[PET-OMAD-S (machine-learned potential)] CaO2Zn (space group Pmmn, orthorhombic), ε_biax = +2.4% in the (001) plane: cell volume per atom = 11.9 Å³/atom
[DFT (PBEsol)] CaLaTe4Y2 (space group P2/m, monoclinic), uniaxial strain ∥ [001]: -0.8%: cell volume per atom = 29.8 Å³/atom